PBEsol ΔSCF on r2SCAN+rVV10 geometries predicts that a Sb atom (in C4H12N2Sb; bonded to 2 N, and to O of the surface) of the adsorbed product of the step O-H* + Sb(NMe2)3 → O-Sb(NMe2)2* + HNMe2 on hydroxylated α-Al₂O₃(0001) surface with 15.3 bridging OH groups per nm² (adsorption density 0.73 nm⁻²) (remark: its lab check passed, but had no case like this; its calibration, in a metal, may not carry over; the product may have lower forms; less sure, as electrons probably drifted into a level that the hole pulls down) has a Sb 3d5/2 BE (vs. E_vac of the adsorbate-free surface, one-point calibration to experiment) of 533.99 eV.